Simulation summary

r2SCAN on r2SCAN+rVV10 geometries run on a free-standing (110) film of 4 cation layers cut from non-polar orthorhombic (Pbcn) Hf0.5Zr0.5O2, indexed on a 5.0 × 5.7 × 5.2 Å cell, Hf and Zr in alternate planes, with 2 H2O taken up on each face per 39 Å² cell (remark: the same calculation in r2SCAN+rVV10 missed its lab check) finished: specific surface energy (mean of both faces, relative to the crystal and free H2O at 0 K) = -0.01 J m⁻², mean H2O uptake energy per molecule, relative to the adsorbate-free film (negative if downhill) = -1.910 eV
r2SCAN on r2SCAN+rVV10 geometries run on free-standing (110) slab of polar orthorhombic (Pca21) HfO2 with 8 cation layers, polar axis along c, under +3% biaxial strain, clean surfaces (remark: not checked against measurements; it may have no barrier to the lower form; only metastable) finished: specific surface energy (mean of both faces, relative to the equally strained crystal) = 1.66 J m⁻², energy relative to the unstrained bulk monoclinic (P21/c) phase = 629.4 meV per cation, absolute electrostatic potential energy difference between the vacuum regions on either side of the slab = 0.00 eV
LDA on r2SCAN+rVV10 geometries run on T-phase (P42/nmc) ZrO2 (101) film with 5 layers of metal ions and vacuum on both sides, hkl for a 3.6 × 3.6 × 5.2 Å cell, 4 O_ads (peroxo) per 45 Å² cell per side (remark: not checked against measurements; it may have no barrier to the lower form; only metastable) finished: specific surface energy (mean of both faces, relative to the crystal and free O2 at 0 K) = 1.54 J m⁻², excess energy over the bulk monoclinic (P21/c) polymorph and free O2 molecules at 0 K = 490.7 meV per cation, adsorption energy per O atom as peroxide, relative to the bare film and O2 (negative if favorable) = 0.089 eV, absolute electrostatic potential energy difference between the vacuum regions on either side of the slab = 0.12 eV